We ran PBEsol on trigonal PdPtS2 (No. 164) and found that its average volume per atom is 16.1 A^3/atom.
We ran PBEsol on tetragonal Sr2MnCoO6 (No. 123) (uniaxially strained by -1% along [110]) and found that its N(E) within ~0.2 eV of E_F is 0.609 states/eV per atom, its near-E_F spin polarization is 3.04 %, its largest atomic spin magnetic moment is 2.185 Bohr magnetons, its strain energy per atom is 0.735 meV/atom and its uniaxial stress σ (positive in tension) is -2.035 GPa.
When rock-salt ZrC is calculated with revPBE, the N(E) within ~0.2 eV of E_F is 0.153 states/eV per atom and the average band velocity magnitude at E_F is 5.659 10⁵ m/s.
We ran PBE+D3(BJ) on monoclinic Al4Se3Te3 (No. 10) and found that its shortest Se–neighbor distance in the first coordination shell is 2.447 Å and its maximum distance from Se to its first-shell neighbors is 2.840 Å.
When tetragonal Si2GeSn (No. 115) (ε_biax = +2.4% in the (001) plane) is calculated with LAK, the strain energy per atom is 11.26 meV/atom and the mean in-plane normal stress in the tension-positive convention is 2.910 GPa.
We ran PBEsol+D3 on tetragonal AlBN2 (No. 115) (ε_biax = +2% in the (100) plane, all other strains zero) and found that its strain energy per atom is 13.77 meV/atom and its mean in-plane normal stress in the tension-positive convention is 13.16 GPa.
When CuBr (P4/nmm) (on the lattice of CuI) is calculated with HSE06, the calculated min. direct gap is 1.751 eV. Experimentally, unstrained CuBr (cubic, F-43m) has a band gap of 2.94 eV (300 K, direct).
We ran HSEsol on tetragonal Na2Si2O5 (No. 123) (ε_biax = +1% in the (100) plane) and found that its calculated min. direct gap is 4.544 eV.
We ran AM05 on ScAlN2 (R-3m) and found that its electron effective mass m* is 0.35 m_0.
When CaMn4O9 (P4/n) is calculated with r2SCAN, the largest atomic spin magnetic moment is 2.900 Bohr magnetons.
We ran GW (G0W0 from PBEsol) on CdZn3SSe3 (R3m) and found that its calculated band gap is 1.98 eV.
We ran PET-OMAD-S (machine-learned potential) on cubic SrHfO3 (Pm-3m) and found that its bulk modulus is 168 GPa.